{"formula": "Pb2BiTaO6", "sg": "P4/mmm", "case": "at 4 GPa", "xc": "PBEsol", "volume [Å³ per atom]": 14.6}
{"formula": "orthorhombic AlMg2SbN4", "sg": "Pmn2_1", "case": "+1.5% [001] uniaxial strain, lateral dimensions fixed", "xc": "HSE06", "calculated band gap [eV]": 3.03}
{"formula": "monoclinic CuLa2P2O", "sg": "C2/m", "case": "biaxial ε_∥ = -0.5%, (001) plane", "xc": "r2SCAN", "longest distance from P to its first shell of neighbours [Å]": 2.320, "strain normal to the (001) plane [%]": 0.397}
{"formula": "tetragonal BiSc4S3", "sg": "I4/mmm", "case": "+1% [110] uniaxial strain", "xc": "MS0", "density of states within about 0.2 eV of the Fermi level [states/eV per atom]": 0.477}